Computed values

[DFT-HSE06] Zr10MoW (P-1): V/N = 21.9 Å^3/atom
[PBEsol+SOC] Cs2NpBr6 (Fm-3m), (111) surface, 12.7 Å film: net magnetization = 0.30 μB/atom
[DFT-PBEsol] PtNi6Cu (P4/mmm): net magnetization = 0.43 μB/atom
[DFT-PBEsol] Sc2ZnAl (P4/mmm): softest optical mode frequency at q = 0 (negative if unstable) = 154.3 1/cm
[r2SCAN+rVV10] Cd3O2S (Cc), (010) surface, 17.0 Å film (remark: doubtful: it includes the strain energy of another functional's geometry): surface energy = 0.77 J/m2
[DFT (LDA)] Mg2NiGa3 (Cmcm) (remark: doubtful: it includes the strain energy of another functional's geometry): formation energy = -0.21 eV/atom
[DFT-r2SCAN] SrBaGeS4 (P21/m, #11): threshold energy for strong absorption (10 per micrometer) = 3.874 eV, reflectance at 589 nm = 16.32 %, index of refraction at 589 nm = 2.356, k at 589 nm = 0.000, index of refraction at 193 nm = 2.781, k at 193 nm = 1.551
[r2SCAN+rVV10] InLaMgSr(110) surface (F-43m, #216), d_slab = 14.0 Å: surface energy = 0.77 J/m2
[r2SCAN+D3(BJ)] BiInS (C2/m, #12), 2D sheet, number of layers: 1: formation energy = -0.36 eV/atom
[PET-OMat-S+D3(BJ) (machine-learned potential)] PdLi2Br6 (P-31m, #162), neutral bromine vacancy defect, supercell size: 27 atoms, reference: pure elements: defect formation energy = 1.40 eV
[HSE06+D3(BJ)] SbAt3 (R-3, #148), 2D sheet, number of layers: 1: calculated energy band gap = 2.24 eV
[r2SCAN+D3(BJ)] CsO4Br(001) surface (I41/amd, #141), d_slab = 11.1 Å: ionization potential = 7.66 eV
[DFT-r2SCAN] ZnGa4GeN6 (Cm), neutral Ga vacancy (site 2 of 2), 36-atom cell: average nearest-neighbor outward relaxation at the defect site = 0.160 Å, largest host-atom relaxation distance = 0.198 Å
[r2SCAN+D3(BJ)] ZnAg2CaF8 (C2/m, #12): formation energy = -2.28 eV/atom
[r2SCAN+SOC] Hf2As(10-10) surface (P-62m, #189), d_slab = 18.7 Å: surface energy = 1.43 J/m2
[DFT-r2SCAN] NbLi3O4 (Pmn21, #31), neutral lithium-on-niobium antisite defect, supercell size: 32 atoms: total spin magnetic moment of the cell = 4 Bohr magnetons, maximum site-projected spin moment = 1.045 Bohr magnetons
[DFT-PBEsol] BiIn2NiPd (P3m1, #156): density of electronic states g(E) within roughly 0.2 eV on either side of the Fermi level = 0.504 states/eV per atom, isotropic shear modulus μ (Hill approximation) = 20.21 GPa, VRH Young's modulus = 56.46 GPa, elastic stiffness c11 = 124.2 GPa, elastic stiffness c12 = 92.34 GPa, elastic stiffness c13 = 74.42 GPa
[DFT-HSE06] TiLa2N2TeS (I4mm, #107): V/N = 19.9 Å^3/atom
[HSE06+D3(BJ)] SnZrS3Se (Cm, #8): calculated maximum bandgap in the neighbourhood of the Fermi energy = 0.733 eV, calculated highest occupied to lowest unoccupied eigenvalue gap = 0.733 eV
[DFT-r2SCAN] WUB4 (Cmmm, #65), strontium at the uranium position, 1-in-4 replacement (remark: doubtful): total spin magnetic moment of the cell = 5.837 Bohr magnetons
[DFT-r2SCAN] Sc3Y5As4P4 (C2/m, #12): bulk modulus K = 88 GPa
[MACE-MPA-0 (machine-learned potential)] YNaSSe(11-20) surface (R3m, #160), d_slab = 6.0 Å: surface energy = 0.81 J/m2
[DFT-r2SCAN] Zn3Hg2CdTe6 (Cm, #8), neutral zinc vacancy defect (site 1 of 3), supercell size: 36 atoms, reference: pure elements: defect formation energy = 2.46 eV
[DFT-r2SCAN] ordered AlP0.4Sb0.6 (Imm2, #44), neutral antimony-on-aluminum antisite defect (next to 1 P and 3 Sb), supercell size: 30 atoms, reference: pure elements: defect formation energy = 2.35 eV
[PET-OMat-S (machine-learned potential)] ZrOTe (P4/nmm, #129), antimony at the tellurium position, 1-in-8 replacement (remark: doubtful: it includes the strain energy of another functional's geometry): ΔE_sub = 1.33 eV
[PET-MAD-S 1.6 (machine-learned potential)] SnGeSi5C (I-4, #82): formation energy = 0.16 eV/atom
[DFT-r2SCAN] Sc6BSe5 (C2/m, #12): density of electronic states g(E) within roughly 0.4 eV on either side of the Fermi level = 0.435 states/eV per atom
[DFT-HSE06] La2SrO4 (Cmcm, #63), hydrogen at the oxygen position (next to 2 La and 2 Sr), 1-in-16 replacement: calculated maximum bandgap in the neighbourhood of the Fermi energy = 3.688 eV, calculated highest occupied to lowest unoccupied eigenvalue gap = 0.000 eV
[DFT-r2SCAN] PbSnSeTe (I-4m2, #119) (remark: doubtful: two programs disagree under PBEsol): k at 589 nm = 4.077
[DFT-r2SCAN] TaNbW6 (P4/mmm): density of electronic states g(E) within roughly 0.4 eV on either side of the Fermi level = 0.387 states/eV per atom
[BEEF-vdW] Bi3Pt2Te (P-3, #147), selenium at the tellurium position, 1-in-6 replacement: density of electronic states g(E) within roughly 0.4 eV on either side of the Fermi level = 0.482 states/eV per atom
[r2SCAN+D3(BJ)] InZnPS(11-20) surface (R3m, #160), d_slab = 16.0 Å: calculated lowest direct bandgap = 1.764 eV